| compound | symmetry | method | energy of formation [eV per atom] |
|---|---|---|---|
| PbCuOSe | P4/nmm, No. 129 | r2SCAN meta-GGA | -0.69 |
| ZrTeSe₂ | Pm, No. 6 | r2SCAN+rVV10 | -1.13 |